DFT results

r²SCAN+rVV10 gives monoclinic HfO2, space group P21/c, with Ti substituted on 18.8% of the cation sublattice (stress-free, one quasi-random Hf26Ti6O64 cell) an effective coordination number of Ti of 5.8, a mean bond length of Ti of 2.002 Å, an effective coordination number of Hf of 6.7, a mean bond length of Hf of 2.119 Å, an effective coordination number of O of 3.4 and a mean bond length of O of 2.098 Å.
r²SCAN+rVV10 predicts that monoclinic (P21/c) Hf0.5Zr0.5O2 with Ti on 6.25% of the cation sites (clamped to the polar phase's (001) plane at -2% biaxial strain, in its own lowest orientation, one quasi-random Hf15Zr15Ti2O64 cell) has an effective coordination number of Ti of 5.9, a mean bond length of Ti of 2.000 Å, an effective coordination number of Hf of 6.7, a mean bond length of Hf of 2.109 Å, an effective coordination number of Zr of 6.6 and a mean bond length of Zr of 2.119 Å.
r²SCAN+rVV10 predicts that ZrO2 + 6.25 at.% Ti (cation basis), orthorhombic Pbca, antipolar (clamped to the polar phase's (001) plane at +1% biaxial strain, in its own lowest orientation, one quasi-random Zr30Ti2O64 cell) has an effective coordination number of Ti of 6.3, a mean bond length of Ti of 2.048 Å, an effective coordination number of Zr of 6.8, a mean bond length of Zr of 2.154 Å, an effective coordination number of O of 3.4 and a mean bond length of O of 2.143 Å.
r²SCAN+rVV10 gives Bi-doped anatase TiO2 with 2 Bi substituting for Ti and 1 oxygen vacancy per 12 formula units (lowest arrangement found, stress-free, space group P1) (remark: not checked against measurements; the anatase cell is partly reconstructed) an effective coordination number of Ti of 5.1, a largest displacement of Ti from its ideal site of 0.88 Å and a largest displacement of O from its ideal site of 1.09 Å.
r²SCAN+rVV10 predicts that a perovskite SrTiO3 supercell of 4 formula units with 1 Ti replaced by Sc and another 1 by Nb (lowest arrangement found, stress-free, space group P1) (remark: not checked against measurements) has an effective coordination number of Ti of 5.8, a largest displacement of Ti from its ideal site of 0.09 Å, a mean bond length of Sc of 2.076 Å, a shortest bond of Sc of 2.070 Å, an effective coordination number of Sc of 6 and a largest displacement of Sc from its ideal site of 0.02 Å.
r²SCAN+rVV10 predicts that Mg+Ti co-substituted Al0.67Sc0.33N in the zinc blende structure (cation site fractions: Mg 2.08%, Ti 2.08%) (stress-free, one quasi-random Al30Sc16TiMgN48 cell) has an effective coordination number of Ti of 4.0, a mean bond length of Ti of 1.929 Å, an effective coordination number of N of 3.8 and a mean bond length of N of 1.953 Å.
r²SCAN+rVV10 gives PbTiO3 perovskite ((001) film at +1% biaxial strain, space group Amm2) (remark: not checked against measurements) an effective coordination number of Ti of 4.9, a largest displacement of Ti from its ideal site of 0.28 Å and a largest displacement of O from its ideal site of 0.03 Å.
r²SCAN+rVV10 gives a rutile cell of 8 TiO2 formula units in which 1 Zn and 2 Ta occupy Ti sites (lowest arrangement found, stress-free, space group Imm2) (remark: not checked against measurements) an effective coordination number of Ti of 5.9, a largest displacement of Ti from its ideal site of 0.08 Å, a mean bond length of Zn of 2.074 Å, a shortest bond of Zn of 2.030 Å, an effective coordination number of Zn of 6 and a largest displacement of Zn from its ideal site of 0.01 Å.
r²SCAN+rVV10 gives RP Sr3Ti2O7 ((001) film at +2% biaxial strain, space group Fmm2) (remark: not checked against measurements; functionals give different space groups) an effective coordination number of Ti of 5.8, a largest displacement of Ti from its ideal site of 0.11 Å and a largest displacement of O from its ideal site of 0.05 Å.
r²SCAN+rVV10 predicts that HfO2 + 6.25 at.% Ti (cation basis), orthorhombic Pbca, antipolar (clamped to the polar phase's (111) plane at +3% biaxial strain, in its own lowest orientation, one quasi-random Hf30Ti2O64 cell) has an effective coordination number of Ti of 5.9, a mean bond length of Ti of 2.045 Å, an effective coordination number of Hf of 6.8, a mean bond length of Hf of 2.152 Å, an effective coordination number of O of 3.4 and a mean bond length of O of 2.143 Å.
r²SCAN+rVV10 predicts that BaTiO3 perovskite ((001) film clamped to the lattice of SrRuO3, space group P4mm) (remark: not checked against measurements) has an effective coordination number of Ti of 5.1, a largest displacement of Ti from its ideal site of 0.21 Å and a largest displacement of O from its ideal site of 0.05 Å.
r²SCAN+rVV10 predicts that Hf0.5Zr0.5O2 + 25 at.% Ti (cation basis), orthorhombic Pbca, antipolar (stress-free, one quasi-random Hf12Zr12Ti8O64 cell) has an effective coordination number of Ti of 6.5, a mean bond length of Ti of 2.037 Å, an effective coordination number of Hf of 6.8, a mean bond length of Hf of 2.125 Å, an effective coordination number of Zr of 6.8 and a mean bond length of Zr of 2.137 Å.